Calculated properties

When a (010)-oriented BaHg2ZnS4 surface [I222, orthorhombic] is calculated with band alignment in G0W0 (on r²SCAN's bands), the ionisation energy by G0W0 is 7.49 eV and the electron affinity by G0W0 at the most stable face is 5.14 eV.